Calculated properties

Crystal  Symmetry  Case  Functional  Remark  Result
CoRh7  Fm-3m  silver-for-rhodium substitution (Ag(Rh)) (next to 12 Rh), 1/28 substitution  PBEsol+DMFT  not the ground state  largest lasting moment of a d shell in the paramagnet 1.278 μB; largest instantaneous moment of a d shell 1.851 μB
CrMo2WN4  P-6m2  carbon-for-nitrogen substitution (C(N)) (next to 3 Mo and 3 W), 1/16 substitution  PBEsol+DMFT  -  largest lasting moment of a d shell in the paramagnet 0.617 μB; largest instantaneous moment of a d shell 1.995 μB
Co2Fe  R3m  -  PBEsol+DMFT  -  largest lasting moment of a d shell in the paramagnet 2.414 μB; largest instantaneous moment of a d shell 2.713 μB
Zn3CrZr4 (110) surface  P4/mmm  slab thickness = 6.9 Å  PBEsol+DMFT  -  largest lasting moment of a d shell in the paramagnet 1.749 μB; largest instantaneous moment of a d shell 2.637 μB; mass enhancement of the quasiparticles 1.472
Y2Co3Ge  R-3m  neutral Y vacancy, 24-atom cell  PBEsol+DMFT  -  largest lasting moment of a d shell in the paramagnet 0.504 μB; largest instantaneous moment of a d shell 1.511 μB
Ni2Pt3Co2Fe  P4mm  -  PBEsol+DMFT  -  largest lasting moment of a d shell in the paramagnet 2.437 μB; largest instantaneous moment of a d shell 2.699 μB
Ti6NbZrSi8  P2/m  neutral titanium vacancy defect (Vac(Ti)) (site 4 of 4), calculated in a cell of 32 atoms  PBEsol+DMFT  -  largest lasting moment of a d shell in the paramagnet 0.214 μB; largest instantaneous moment of a d shell 1.726 μB
FeGe5N6O3  P1  two dopants in close proximity  PBEsol+DMFT  -  largest lasting moment of a d shell in the paramagnet 4.353 μB; largest instantaneous moment of a d shell 4.424 μB